Calculated properties

[ωB97M-V//ωB97X-D3(BJ)] the gas-phase silylation RuF5 + SiHCl3 → Ru(SiCl3)F4 + HF (remark: not checked against measurements; a far lower saddle may exist): H(TS) − H(separated reactants) at 298 K on the quartet path = 71.8 kJ mol⁻¹
[r²SCAN] indium gallium oxide (amorphous, 3 In per 1 Ga), O atom (neighbours In at 2.07 Å (which has 6 O), In at 2.10 Å (4 O), In at 2.11 Å (5 O); 2.62 Å from the defect) at an O vacancy holding one H (charge -1; as H on metal; the missing O was bonded to 4 In; nearest metals In at 1.7 Å, In at 2.3 Å, In at 2.4 Å, In at 2.7 Å and In at 3.2 Å) (remark: such values missed their lab check; a learned potential made the glass; it may ionize in a larger cell; metals trap two of the electrons, and in HSE06 such forms are almost never as stable as charge +1): ¹⁷O quadrupolar coupling constant C_Q = 4.18 MHz, EFG asymmetry parameter η = 0.63
[PBEsol on HSE06 geometries] HfZrO₄ (space group Pc), La-Al pair (La_Hf–Al_Hf), polar orthorhombic phase, Hf and Zr in alternate (001) planes, charge -1, spin 1/2, about C1 symmetry, nucleus: Zr with 7 O at 2.02 to 2.28 Å, 2.28 Å from the atom with the most spin (remark: this charge is never the stable one; the isotropic part lacks core polarization): axial hyperfine parameter b of ⁹¹Zr (defined by A∥ = a + 2b) = 0.30 MHz
[r2SCAN ΔSCF on r2SCAN+rVV10 geometries] bare Co(0001) surface, C atom (bonded to 3 H and C) of intact adsorbed butanal, coverage 1.19 per nm² (remark: its lab check passed, but had no case like this; the hole is probably overscreened in this small cell; a charge-transfer final state, so the main line may lie higher): C 1s core-level binding energy (CLBE, Fermi-level reference, aligned to one measured peak) = 285.44 eV
[r2SCAN+rVV10] amorphous SiO₂ surface model (OH coverage = 4.1 nm⁻²), band of the rock of CH3 bonded to C (mixed with the C-C stretch of CH2 bonded to C and Si; wag of CH2 bonded to C and Si; one mode per cell) at the reacting site after the step O-H* + Si(nPr)Cl3 → O-Si(nPr)Cl2* + HCl, 1.5 nm² cell (remark: one small patch, and a learned potential made the glass; the product may have lower forms): participation of the named motion in the band = 37 %
[ωB97M-V//r2SCAN+rVV10] bare m-WO₃(001), reaction TiCl4 → TiCl3* + Cl* (dissociative adsorption), 1.08 nm² cell (remark: not checked against measurements): pre-reaction adsorption energy, negative when bound = -1.05 eV, E_rxn (product vs. separated reactants) = -0.72 eV, energy of the product at the best site found, relative to the separated reactants = -0.91 eV
[optB88-vdW//rev-vdW-DF2] N₂O(ads) → NO(ads) + N(ads) on Rh(111) with 1.3 nm⁻² of preadsorbed hexafluoroacetylacetonate, 1.57 nm² cell, hfac: hexafluoroacetylacetonate (remark: the same calculation in rev-vdW-DF2 missed its lab check on clean surfaces' barriers): Ea from the adsorbed reactant = 0.27 eV, Ea,rev (from separately adsorbed products) = 2.09 eV, transition-state energy referenced to the vapour-phase reactant = -0.30 eV
[CCSD(T)//ωB97X-D3(BJ)] gas-phase dissociation BMe2(dmp) → BMe2 + dmp, dmp: 3-dimethylaminopropyl (remark: not checked against measurements): BDE at 0 K = 5.02 eV